Calculated properties

We ran PBE on IrPtSi2 in P2_1/m (-1.5% biaxial strain in the (001) plane) and found that its electronic DOS in a window of about ±0.2 eV centered on the Fermi energy is 0.133 states/eV per atom, its E_strained − E_unstrained is 7.818 meV/atom and its mean in-plane normal stress in the tension-positive convention is -5.677 GPa.

We ran r2SCAN on zinc-blende ZnS in F-43m (-0.8% uniaxial strain along [110]) and found that its calculated band gap is 2.73 eV. Experimentally, unstrained ZnS (β, zincblende, F-43m) has a band gap of 3.84 eV.